Calculated properties

1. 4H-SiC (P6₃mc), chlorine–hydrogen defect pair (Cl_C–Hᵢ), 4H polytype, charge -1, spin 1/2, on the hexagonal site of C, about C1 symmetry, nucleus: Si with 4 C at 1.89 to 1.91 Å and 1 Si at 2.64 Å, 2.64 Å from the atom with the most spin: PBEsol on HSE06 geometries (remark: rough, as it's sensitive to the k-mesh; the isotropic part lacks core polarization) ²⁹Si isotropic hyperfine coupling constant -3.04 MHz, ²⁹Si dipolar hyperfine coupling T (A∥ = a_iso + 2T) -1.68 MHz
2. β-Si₃N₄ (P6₃/m), iron-on-silicon substitution (Fe_Si), charge +1, spin 5/2, about Cs symmetry, nucleus: Si with 4 N at 1.72 to 1.76 Å, 3.17 Å from the atom with the most spin: PBEsol on HSE06 geometries (remark: a state with opposed spins is lower; not HSE06's ground state; not a gapped ground state in this method; the isotropic part lacks core polarization) ²⁹Si isotropic hyperfine coupling constant 2.53 MHz, ²⁹Si dipolar hyperfine coupling T (A∥ = a_iso + 2T) -0.34 MHz